{"formula": "tetragonal BiPbS2F", "sg": "P4/nmm", "xc": "vdW-DF3-opt2", "ρ [g/cm^3]": 7.30, "formation energy with respect to competing phases [meV/atom]": 12}
{"formula": "rhombohedral Mn2LiSbO6", "sg": "R3", "xc": "DFT-r2SCAN", "ρ [g/cm^3]": 5.23, "formation energy with respect to competing phases [meV/atom]": 14, "cohesive energy E_c [eV/atom]": 4.71}
{"formula": "rhombohedral thallium iron oxide TlFeO2", "sg": "R3", "xc": "DFT-r2SCAN", "ρ [g/cm^3]": 6.73, "cohesive energy E_c [eV/atom]": 4.39}
{"formula": "L12 TiAl3", "sg": "Pm-3m", "xc": "DFT-PBE", "ρ [g/cm^3]": 3.39, "formation energy with respect to competing phases [meV/atom]": 34, "cohesive energy E_c [eV/atom]": 4.26, "N(E_F) [per eV per atom]": 0.60, "measured": "TiAl3 (I4/mmm): density 3.36 g/cm³"}